First-principles data

When a Pt-on-Mn substitution in H₂MnPCO₆ (No. 12) (1 in every 4 substituted) is calculated with hybrid DFT (HSE06), the lattice constant a is 6.140 Å, the lattice constant b is 15.11 Å, the lattice constant c is 5.513 Å, the mean distance from the doped site to its 6 nearest neighbours is 2.282 Å and the change in volume per atom is 1.303 %.

When the (110) surface of Ta5Pt (C2/m) (9.5 Å film) is calculated with EAM (force field), the surface energy is 2.33 J/m2.

When the (11-20) surface plane of KScSeTe (No. 160) (8.2 Å slab) is calculated with AM05, the ionization energy is 4.23 eV.

We ran DFT-PBEsol on a Zr-on-Sc substitution in Sc₂Ru₃Ni (No. 166) (1 in every 8 substituted) and found that its substitution energy is 0.05 eV.

When Rb2AgCrCl6 (R-3) is calculated with DFT-PBEsol, the theoretical widest gap near the Fermi level is 0.881 eV and the theoretical gap between filled and empty levels is 0.881 eV.

When a Zr-on-Hf substitution in Hf₂Mo₃Si (No. 194) (dopant: Zr, 8.33%) is calculated with hybrid DFT (HSE06), the density of states within about 0.4 eV of the Fermi level is 0.580 states/eV per atom.

When a Ni-on-Ge substitution in rutile germanium(IV) oxide (No. 136) (1 in every 16 substituted) is calculated with DFT (r2SCAN), the theoretical widest gap near the Fermi level is 1.399 eV and the theoretical gap between filled and empty levels is 1.078 eV. Measurements on undoped GeO2 (rutile, P42/mnm) find a band gap of 4.68 eV.

We ran DFT-PBEsol on the (100) surface plane of Ti₄N₃ (No. 139) (8.4 Å slab) and found that its density of states within about 0.2 eV of the Fermi level is 0.634 states/eV per atom.

We ran WC on the (110) surface plane of BaRuCoO₅ (No. 15) (10.4 Å slab) (remark: doubtful) and found that its net magnetic moment is 0.25 μB/atom.

When KRuO₃ (No. 166) is calculated with DFT-PBEsol, the formation energy is -1.31 eV/atom.

When Ga substituting for Al in LiAlTe2 (I-42d) (1 in 16) is calculated with HSEsol, the theoretical widest gap near the Fermi level is 2.925 eV and the theoretical gap between filled and empty levels is 2.925 eV.

When the (100) surface plane of La₄In₂O (No. 139) (7.3 Å slab) is calculated with DFT (r2SCAN), the mean distance to the nearest neighbour is 2.866 Å, the distance between the film's outermost nuclei is 5.487 Å and the shortest distance between two atoms is 2.427 Å.